one Zn atom adsorbed on Si(111) with each topmost Si atom capped by a single F by rev-vdW-DF2 (remark: the same calculation in r2SCAN+rVV10 missed its lab check on barriers; an idealized termination) => lowest hopping diffusion barrier 0.010 eV
single Co adatom on Cu(100) with 0.25 ML Cr substituted into the top layer by GGA-PBEsol (remark: not checked against measurements; a lower route may have been missed; the added element's arrangement is assumed) => lowest hopping diffusion barrier 0.708 eV